DFT results

Task: estimate the RPBE at r2SCAN's lattice result for a complex of H at an interstitial site and a substitutional O impurity at the N site in c-BN (charge state 0, C_3v symmetry).
Answer: bond length r(H–B) in the defect centre 1.131 Å and average distance between the defect O atom and 3 neighboring B atoms 1.552 Å